Calculated properties

According to r2SCAN, Ba2PN3 (P-1) (at a temperature of 600 K) has a lattice thermal conductivity (κ_l) along [100] of 0.89 W/m·K, a κ_L along b of 1.1 W/m·K and a κ_L,c of 1.1 W/m·K.